Q: What does TM give for FeNi₂B (Pnma, No. 62)?
A: The DOS within ~0.4 eV of EF is 0.706 states/eV per atom, the spin polarization near the Fermi level is -46.23 % and the largest atomic spin magnetic moment is 2.425 μB.

Q: What does PET-OMAD-S (machine-learned potential) give for Ru₂As₃P (Pm, No. 6)?
A: The V/N is 16.0 Å^3/atom.